Simulation summary

monoclinic Sc6AsP3 (P21/m) by r²SCAN => E_f -1.3 eV per atom